DFT results

According to HSE06, Ge on Ga's site near the interface of amorphous Al2O3 on amorphous InGaZnO4 (2.2 Å into the amorphous InGaZnO4 from interface 1) (remark: one site in one model; shallow levels aren't counted) has a stable charge across the gap of amorphous InGaZnO4 of 1 e. According to HISS, an O vacancy with added H and F near the interface of amorphous SiO2 on amorphous InGaZnO4 (0.8 Å into the amorphous InGaZnO4 from interface 1) (remark: one site in one model; shallow levels aren't counted) has a stable charge across the gap of amorphous InGaZnO4 of 2 e.